Task: estimate the rVV10 result for Bi3 P4 S4 Sb1 [P1, No. 1] (remark: doubtful: the reference from which the result counts may be unsound).
Answer: formation energy referenced to the P1 phases of SbPS and BiPS -3.876 meV atom⁻¹